Calculations on C15 ZrMo2 (Fd-3m) with LAK yield a density of states N(E) averaged over approximately E$_F$ ± 0.4 eV of 0.569 states/eV per atom.
Calculations on the Ni-Ag-Al compound Ni$_3$AgAl$_2$ (P4/mmm) with TM yield a density of states N(E) averaged over approximately E$_F$ ± 0.4 eV of 0.479 states/eV per atom.
Calculations on Se-site Bi (Bi$_{\mathrm{Se}}$) (site 2 of 3) in a sheet of PdSe$_6$I$_2$ (1 of 24 replaced) with LDA (remark: doubtful: a missing or small moment may come from starting with too little spin, or none) yield a calculated largest eigenvalue gap in the neighborhood of the Fermi level of 0.507 eV and a calculated HOMO-LUMO energy gap ΔE$_{HL}$ of 0.000 eV.
Calculations on Cd4ZnSTe2Se2 (C2) with HSE (remark: doubtful: it includes the strain energy of another functional's geometry) yield an excess enthalpy over a mechanical mixture of Imm2 Cd$_4$ZnSTe$_4$ and Imm2 Cd$_4$ZnSSe$_4$ of 8.411 meV per atom.
With PET-MAD-S 1.6 (machine-learned potential), we obtain for a (11$\bar{2}$0)-oriented surface of magnesium bismuth nitride Mg$_2$BiN (R$\bar{3}$m) (9.9 Å slab) a surface energy γ of 1.04 J/m2.
Calculations on a (100)-oriented surface of magnesium hafnium titanium nitride Mg$_3$Hf$_2$TiN$_6$ (C2/m) (6.6 Å slab) with r²SCAN yield an electron affinity (EA) of 2.90 eV.
Calculations on S-site P (P$_{\mathrm{S}}$) (site 2 of 2) in SeS (P2$_1$2$_1$2$_1$) (1 of 16 replaced) with TM (remark: doubtful: it includes the strain energy of another functional's geometry) yield a substitution energy E$_{sub}$ of 0.75 eV.
With PBEsol+DMFT, we obtain for lithium niobite (LiNbO$_2$) a calculated band-gap energy of 1.84 eV.